clean Ir(111), surface Ir atom (bonded to 9 Ir, and to C and W of the adsorbate; 0.2 Å above the adsorbate-free surface's top heavy atom; one of 2 alike) beside the adsorbed product of the step W(CO)6 → W(CO)5* + CO*, adsorbed at a surface density of 0.98 × 10¹⁴ per cm² / r²SCAN+rVV10 (remark: the product may have lower forms) / shortest Ir–Ir bond: 2.70 Å / upper end of the Ir–Ir bond-length range: 2.87 Å / Ir–C(ads) bond length: 2.02 Å / Ir–W(ads) bond length: 2.77 Å